First-principles data

* unsupported 6-cation-layer Hf0.5Zr0.5O2 (001) slab cleaved from the monoclinic P21/c phase, Hf and Zr in alternate planes, 2×1 cell, bare, doped with 1 N for O and 1 F for O per 53 Å² cell, dopants in the second cation layer at the face with the lower vacuum level before doping: PBEsol on r2SCAN+rVV10 geometries (remark: not checked against measurements) solution energy (taking up HF and NH3 and giving off H2O) 1.704 eV per N, change on doping in the vacuum-level step (face with the higher vacuum level before doping minus face with the lower vacuum level before doping) 0.36 eV
* HfO2-on-SiO2 dielectric stack on the (001) surface of silicon, Si dangling bond (backed by two Si and one O) with added F (charge 0; 0.1 Å into the amorphous SiO2 from the Si/SiO2 interface at the channel's lower face; nearest its centre are F at 0.8 Å, Si at 0.8 Å and O at 2.0 Å) in a stack: PBEsol on HSE06 geometries (remark: atoms' shifts narrowly missed their lab check; one small model of the interface) initial-state Si 2p binding-energy shift caused by the defect (one atom 4.3 Å from the defect's centre, the higher in value of 2 sorts there) 0.03 eV, initial-state O 1s binding-energy shift caused by the defect (one atom 4.4 Å from the defect's centre) 0.03 eV, initial-state Si 2p binding-energy shift caused by the defect (one atom 4.4 Å from the defect's centre) 0.03 eV, initial-state O 1s binding-energy shift caused by the defect (one atom 4.6 Å from the defect's centre) -0.05 eV
* amorphous Ga-Zn-O with Ga:Zn = 5:1, Ga atom (bonded to 4 O; 2.89 Å from the defect) at an O vacancy (charge +2; the missing O was bonded to 3 Ga; nearest metals Ga at 2.0 Å, Ga at 2.1 Å, Ga at 2.7 Å, Ga at 2.9 Å and Ga at 3.3 Å): LAK on r2SCAN geometries (remark: such values missed their lab check; a learned potential made the glass; includes a lasting rearrangement of the glass) quadrupole coupling C_Q of ⁷¹Ga 14.5 MHz
* Nb in Im-3m, Mn migration by the interstitial mechanism: RPBE on r2SCAN geometries (remark: not checked against measurements; a lower path may be missing) solution energy at the highest saddle (against bulk Mn) 2.54 eV
* hexagonal La2O3 in #164, Fe on the La site (Fe_La), q = +3, S = 2, approximate C1 symmetry: r2SCAN on HSE06 geometries (remark: this charge is never the stable one; a lower, rearranged state exists) net spin on all the Fe atoms 2.33 electrons, net spin on all the La atoms 0.03 electrons, net spin on all the O atoms 1.64 electrons
* single Si adatom on the Cu(110) surface: PBEsol (remark: not checked against measurements) adsorption energy from the free atom (negative if bound) -5.479 eV
* S-substituted MgO(100) (11.4 O per nm² replaced, starting from the bare surface), 1.41 nm² surface cell: RPBE//r2SCAN+rVV10 (remark: a rebuilt layer, which a real surface needn't reach; the slab may be too thin) shift of the vacuum level from the unmodified surface (against the potential deep in the slab) 2.30 eV
* polar orthorhombic Hf0.5Zr0.5O2 (No. 29) with 3.12% of the anions replaced by C and 3.12% of the O sites vacant to balance charge, stress-free, one SQS (Hf16Zr16C2O60), homogeneous switching, polar layers become spacers and spacers become polar: r2SCAN (remark: the same calculation in r2SCAN+rVV10 missed its lab check; real films switch at far lower fields) intrinsic coercive field from the path's steepest slope (forward) 8.9 MV/cm, intrinsic coercive field from the path's steepest slope (backward) 2.9 MV/cm
* a-SiO2 (4.1 OH/nm²), band of the umbrella of CH3 bonded to C (mixed with the wag of CH2 bonded to C and O; 2 modes per cell) at the reacting site after the step O-H* + SiMe3(OEt) → O-SiMe2(OEt)* + CH4, cell area 1.5 nm²: PBEsol (remark: such values missed their lab check in r2SCAN+rVV10; one small patch, and a learned potential made the glass; the product may have lower forms) harmonic wavenumber (intensity-weighted mean) 1347 cm-1
* aqueous conversion of [Zr(C2H3O2)(OH)(H2O)5]²⁺ (dodecahedral, singlet, ligand bound by 2 carboxyl O) to [Zr(C2H3O2)(OH)(H2O)6]²⁺ (dodecahedral, singlet, ligand bound by 1 carboxyl O), balanced by liquid water; ligand, in any protonation state: acetate: LC-ωPBE-D3(BJ)/SMD//B3LYP-D4 with no outer waters (remark: not checked against measurements) standard Gibbs energy change at 25 °C 22.6 kJ/mol
* P-4m2 phase of Si3Ge with manganese substituted for 2.08% of its silicon atoms (7.5×10²⁰ dopants per cm³), ordered alloy, periodic neutral dopants, site beside 2 Si and 2 Ge, undoped r2SCAN lattice, site symmetry mm2, no SOC: LAK on r2SCAN geometries (remark: not checked against measurements; another form is close in energy, and other methods may prefer it; its carriers are neither clearly free nor bound) energy of the conduction valley at 0.33 of the way from Γ to Z relative to the band edge (undoped host) 0.156 eV, change on doping in the energy of the conduction valley at 0.33 of the way from Γ to Z relative to the band edge -0.003 eV
* a shorted capacitor of polar (Pca21) ZrO2 (001) between Ti-ended TiC(111) electrodes, 8 cation planes thick, rock-salt TiC strained to fit the film, abrupt single-domain model, polarization counted from cubic fluorite, planes counted from the interface that the polarization points away from: r2SCAN+rVV10 (remark: not checked against measurements; the film became distorted at an interface) mean cation Bader charge in cation plane 7 2.53 e, mean cation Bader charge in cation plane 8 1.98 e